Computed values

With DFT-PBEsol, we obtain for CrAgSeTe (space group R3m, rhombohedral) an a-axis lattice constant of 4.307 Å, a unit cell dimension c of 19.58 Å, a theoretical density of 5.805 g/cc, a nearest-neighbor distance averaged over all atoms of 2.450 Å, a distance from silver to the closest atom in its first coordination shell of 2.547 Å and a maximum distance from Ag to its first-shell neighbors of 2.793 Å.

Calculations on ordered Sn0.5Ge0.5Pb2 (space group P3m1, trigonal) (under an applied pressure of 1 GPa) with DFT (r2SCAN) yield an a-axis lattice constant of 4.666 Å, a unit cell dimension c of 11.62 Å, a theoretical density of 7.732 g/cc, a nearest-neighbor distance averaged over all atoms of 2.824 Å, a distance from tin to the closest atom in its first coordination shell of 2.882 Å and a maximum distance from Sn to its first-shell neighbors of 2.921 Å.

With PBE+D3(BJ), we obtain for ordered In0.75Ga0.25Se0.625S0.375 (space group P3m1, trigonal) an a-axis lattice constant of 3.908 Å, a unit cell dimension c of 32.49 Å, a theoretical density of 5.098 g/cc, a nearest-neighbor distance averaged over all atoms of 2.569 Å, a distance from gallium to the closest atom in its first coordination shell of 2.521 Å and a maximum distance from Ga to its first-shell neighbors of 2.630 Å.

With DFT-PBEsol, we obtain for TiMn2 (space group P63/mmc) an a-axis lattice constant of 4.674 Å, a unit cell dimension c of 7.715 Å, a theoretical density of 7.177 g/cc, a nearest-neighbor distance averaged over all atoms of 2.441 Å, a distance from titanium to the closest atom in its first coordination shell of 2.742 Å and a maximum distance from Ti to its first-shell neighbors of 2.889 Å. In experiments on it, a = 4.826, c = 7.924 Å (MgZn2 type (C14)).

With DFT-PBE, we obtain for Sm2Mn13Ni4C2 (space group C2/m) an a-axis lattice constant of 9.640 Å, a lattice parameter b of 8.575 Å, a unit cell dimension c of 6.508 Å and a lattice angle β of the conventional cell of 97.90 deg.

Calculations on Au3AsS3 (space group R3c, rhombohedral) with DFT-PBEsol (remark: doubtful) yield an a-axis lattice constant of 10.55 Å.

With DFT-PBEsol, we obtain for TiCo6Si2 (space group P-6, hexagonal) (under an applied pressure of 9 GPa) an a-axis lattice constant of 6.530 Å, a unit cell dimension c of 2.519 Å, a theoretical density of 8.170 g/cc, a nearest-neighbor distance averaged over all atoms of 2.312 Å and a mean distance between the Co site and its first-shell neighbors of 2.432 Å.

Calculations on Ta2NbN3 (space group Imm2) with DFT (r2SCAN) yield an a-axis lattice constant of 5.828 Å, a lattice parameter b of 9.033 Å, a unit cell dimension c of 5.215 Å, a theoretical density of 12.02 g/cc, a nearest-neighbor distance averaged over all atoms of 2.080 Å and a distance from tantalum to the closest atom in its first coordination shell of 2.036 Å.

Calculations on TaCSi (space group Fdd2) (at 1.5 GPa) with DFT-PBE yield an a-axis lattice constant of 5.311 Å, a unit cell dimension c of 7.573 Å, a theoretical density of 10.03 g/cc and a nearest-neighbor distance averaged over all atoms of 2.031 Å.

Calculations on Al6Ni4HfBa (space group P6/mmm, hexagonal) (uniaxially strained by -1% along [1-100]) with DFT-PBEsol yield an a-axis lattice constant of 5.240 Å, a unit cell dimension c of 7.939 Å, a theoretical density of 6.218 g/cc, a nearest-neighbor distance averaged over all atoms of 2.548 Å, a distance from nickel to the closest atom in its first coordination shell of 2.431 Å and a maximum distance from Ni to its first-shell neighbors of 2.572 Å.

With DFT-PBEsol, we obtain for Ta2O5 (space group Pmm2) (+3.6% biaxial strain in the (001) plane) an a-axis lattice constant of 3.972 Å, a lattice parameter b of 7.574 Å, a unit cell dimension c of 6.070 Å, a theoretical density of 8.037 g/cc, a nearest-neighbor distance averaged over all atoms of 1.963 Å and a distance from oxygen to the closest atom in its first coordination shell of 1.922 Å. As measured, unstrained Ta2O5 (phase not stated) has a density of 8.2 g/cm³ (printed as specific gravity).

Calculations on NiAs-type MoN with DFT (LDA) yield an a-axis lattice constant of 2.820 Å, a unit cell dimension c of 5.612 Å, a theoretical density of 9.447 g/cc, a nearest-neighbor distance averaged over all atoms of 2.149 Å, a distance from nitrogen to the closest atom in its first coordination shell of 2.149 Å and a maximum distance from N to its first-shell neighbors of 2.149 Å. As measured, MoN (phase not stated) has a density of 9180 kg/m³.

Calculations on MgTe (space group P63/mmc) (at 2 GPa) with DFT (LDA) yield an a-axis lattice constant of 4.753 Å, a unit cell dimension c of 5.965 Å, a theoretical density of 4.322 g/cc, a nearest-neighbor distance averaged over all atoms of 2.744 Å, a distance from magnesium to the closest atom in its first coordination shell of 2.744 Å and a maximum distance from Mg to its first-shell neighbors of 2.983 Å. In experiments on MgTe (wurtzite, P63mc) at ambient pressure, the density is 3.85 g/cm³.

With DFT-PBE, we obtain for YBe2N2Cl (space group P-6m2, hexagonal) (+1.6% equibiaxial strain in (0001)) an a-axis lattice constant of 3.174 Å, a unit cell dimension c of 8.418 Å, a theoretical density of 3.853 g/cc, a nearest-neighbor distance averaged over all atoms of 2.034 Å, a distance from yttrium to the closest atom in its first coordination shell of 2.389 Å and a maximum distance from Y to its first-shell neighbors of 2.389 Å.

With DFT-PBE, we obtain for HfNiO3 (space group R-3, rhombohedral) (NSP calculation) an a-axis lattice constant of 5.316 Å, a unit cell dimension c of 13.84 Å, a theoretical density of 8.385 g/cc and a nearest-neighbor distance averaged over all atoms of 2.045 Å.

With DFT-PBE, we obtain for GaAuNi2Sr (space group P4/nmm, tetragonal) an a-axis lattice constant of 5.847 Å and a unit cell dimension c of 5.502 Å.